{"compound": "Al2S2Se", "space_group": "Immm", "method": "SCAN", "remark": "doubtful: it includes the strain energy of another functional's geometry", "heat of formation [eV per atom]": -1.04}
{"compound": "MgAu2Sn", "space_group": "Fm-3m", "method": "WC", "heat of formation [eV per atom]": -0.36}
{"compound": "Al3BP4", "space_group": "R3m", "method": "PBEsol", "heat of formation [eV per atom]": -0.34}
{"compound": "GeHfPd", "space_group": "P63mc", "method": "PBEsol", "heat of formation [eV per atom]": -0.80}
{"compound": "N6Nb2WZr3", "space_group": "P3m1", "method": "BLYP", "remark": "doubtful: it includes the strain energy of another functional's geometry", "heat of formation [eV per atom]": -1.32}
{"compound": "GeSc2Se4", "space_group": "R3m", "method": "r²SCAN+rVV10", "heat of formation [eV per atom]": -1.41}
{"compound": "B3InSb4", "space_group": "Cm", "method": "HSE06", "heat of formation [eV per atom]": 0.41}
{"compound": "SSe3TaW", "space_group": "P3m1", "method": "r²SCAN+SOC", "remark": "doubtful: it includes the strain energy of another functional's geometry", "heat of formation [eV per atom]": -0.82}
{"compound": "F3NO4Sn3", "space_group": "R3", "method": "HSE06", "remark": "doubtful: it includes the strain energy of another functional's geometry", "heat of formation [eV per atom]": -1.28}
{"compound": "LaCu2Si3", "space_group": "P6/mmm", "method": "r2SCAN", "heat of formation [eV per atom]": -0.30}
{"compound": "InPt5", "space_group": "P-62m", "method": "OFR2", "heat of formation [eV per atom]": -0.21}
{"compound": "HgS8Zn7", "space_group": "P3m1", "method": "r2SCAN", "heat of formation [eV per atom]": -0.89}
{"compound": "InMg2SnSr", "space_group": "I4mm", "method": "r2SCAN", "heat of formation [eV per atom]": -0.48}
{"compound": "S3SeTe4Zr4", "space_group": "P3m1", "method": "BEEF-vdW", "heat of formation [eV per atom]": -1.21}
{"compound": "Al5AsP4", "space_group": "Imm2", "method": "revTPSS", "remark": "doubtful: it includes the strain energy of another functional's geometry", "heat of formation [eV per atom]": -0.56}
{"compound": "La4Se3S3", "space_group": "Pmc21", "method": "TM", "remark": "doubtful: it includes the strain energy of another functional's geometry", "heat of formation [eV per atom]": -2.22}
{"compound": "C3V4", "space_group": "Cmmm", "method": "HSE06", "remark": "doubtful: it includes the strain energy of another functional's geometry", "heat of formation [eV per atom]": -0.64}
{"compound": "zircon-type lutetium orthovanadate", "space_group": "I41/amd", "method": "optB88-vdW", "remark": "doubtful: it includes the strain energy of another functional's geometry", "heat of formation [eV per atom]": -3.33}
{"compound": "AgIn3As2Te2", "space_group": "P-4m2", "method": "PET-OMAD-S (machine-learned potential)", "heat of formation [eV per atom]": -0.20}
{"compound": "Pb6S3SeTe2", "space_group": "C2/m", "method": "PET-OMat-S (machine-learned potential)", "heat of formation [eV per atom]": -0.49}
{"compound": "Mg3PdSi2Y3", "space_group": "P-62m", "method": "GAM", "heat of formation [eV per atom]": -0.43}
{"compound": "NaRbTe", "space_group": "P4/nmm", "method": "PBEsol", "heat of formation [eV per atom]": -0.99}
{"compound": "Ag2MgSe4Sn", "space_group": "I-42m", "method": "HSE06", "remark": "doubtful: it includes the strain energy of another functional's geometry", "heat of formation [eV per atom]": -0.60}
{"compound": "SrCa2As2", "space_group": "P-3m1", "method": "r2SCAN", "heat of formation [eV per atom]": -1.41}
{"compound": "K2MgTe4Ti", "space_group": "I-42m", "method": "PBEsol", "heat of formation [eV per atom]": -0.83}
{"compound": "Sb2SiO5", "space_group": "Cmc21", "method": "MACE-MPA-0+D3(BJ) (machine-learned potential)", "heat of formation [eV per atom]": -2.05}
{"compound": "BCu2GaS4", "space_group": "I-4", "method": "PET-OMAD-S (machine-learned potential)", "heat of formation [eV per atom]": -0.51}
{"compound": "CuTi3", "space_group": "P4/mmm", "method": "r2SCAN", "heat of formation [eV per atom]": -0.06}
{"compound": "IrRu3Sc2", "space_group": "R-3m", "method": "LDA", "remark": "doubtful: it includes the strain energy of another functional's geometry", "heat of formation [eV per atom]": -0.45}
{"compound": "B5AlN4As2", "space_group": "P3m1", "method": "HSE06", "heat of formation [eV per atom]": -0.23}
{"compound": "SnBiO2Cl", "space_group": "I4mm", "method": "LDA", "heat of formation [eV per atom]": -1.58}
{"compound": "MoNb5", "space_group": "P4/mmm", "method": "RPA@r²SCAN", "heat of formation [eV per atom]": -0.03}